Simulation summary

Experimentally, undoped SiC (4H, P63mc) has a band gap of 3.26 eV (indirect). At the PBE+D3(BJ) level, B substituting for C (site 1 of 5) in SiC (P3m1) (1 in 20) shows a theoretical widest DOS gap near the Fermi level E$_F$ of 1.042 eV and a theoretical E$_{gap}$ (HOMO-LUMO) of 0.000 eV.

According to DFT (r2SCAN), an atomically thin sheet of ordered Al$_{0.25}$In$_{0.75}$Se has a theoretical widest DOS gap near the Fermi level E$_F$ of 2.031 eV and a theoretical E$_{gap}$ (HOMO-LUMO) of 2.031 eV.